Simulation summary

Ti10Au3N9 (#164) by r2SCAN => volume per atom 10.9 Å³ per atom
BaMo2O5F4 (P21) by r2SCAN+rVV10 => volume per atom 13.8 Å³ per atom